Computed values

Within PBEsol, NbNiAs in Pnma is found to have a mass per unit volume of 9.04 g/cm^3, a formation energy with respect to competing phases of -31 meV atom⁻¹ and a Fermi-level density of states of 0.19 per eV per atom.
Within r²SCAN, Sr2FeAuS4 in #131 is found to have a mass per unit volume of 4.45 g/cm^3, a formation energy with respect to competing phases of 55 meV atom⁻¹ and an energy of cohesion of 4.32 eV/atom.
BeCN2 in Pna21 was studied in r²SCAN, where its mass per unit volume equals 3.32 g/cm^3, its formation energy with respect to competing phases equals 127 meV atom⁻¹ and its energy of cohesion equals 5.72 eV/atom.
Pt2InGe in Pmn21 was studied in r²SCAN, where its mass per unit volume equals 13.50 g/cm^3, its formation energy with respect to competing phases equals 50 meV atom⁻¹, its energy of cohesion equals 4.94 eV/atom and its Fermi-level density of states equals 0.29 per eV per atom.